Simulation summary

silicon diarsenide, V_Si^{×} (site 2 of 2) in a sheet, 48 atoms per supercell / r²SCAN / IP 5.6 eV
MgY2Ag in P4/mmm, tetragonal, (110) facet, 10.4-Å-thick slab / GGA-PBEsol / mean density of states in a window of roughly ±0.2 eV centred on EF 1.093 states/eV per atom
GaAl2Te3 in C2/m, monoclinic, Cd_Al (next to 1 Al and 3 Te), 1 out of 12 / r2SCAN+D3(BJ) / a 17.94 Å / b-axis length 4.109 Å / length of lattice vector c 10.70 Å / average nearest-neighbor distance at the 4-coordinate dopant site 2.803 Å / atomic volume change ΔΩ/Ω0 0.432 %
CsAlH2 in Cmcm, (100) surface, 14.8 Å film / r2SCAN+SOC (remark: doubtful: it includes the strain energy of another functional's geometry) / surface energy per unit area 0.4 J m⁻²